Calculated properties

crystal, symmetry, case, functional, remark, result, experimental value
V3As2, "P4/m, No. 83", -, DFT-r2SCAN, doubtful, cell length a 9.533 Å; cell length c 3.317 Å, "a = 9.413, c = 3.336 Å (single crystal, X-ray diffraction)"
CaMg2S3, P-3m1, -, DFT-r2SCAN, -, cell length a 3.796 Å; cell length c 9.309 Å, -
Ag9Al2Sn, "P4/mmm, No. 123", -, DFT-r2SCAN, -, cell length a 4.157 Å; cell length c 12.07 Å, -
Rh5Sn3, "Cmmm, No. 65", "gallium-for-tin substitution (8-fold site), sublattice concentration 1/12", DFT-r2SCAN, -, cell length a 7.306 Å; b 8.387 Å; cell length c 4.117 Å; average of the 8 shortest interatomic distances from the doping site 2.643 Å; relative change in volume per atom -1.260 %, -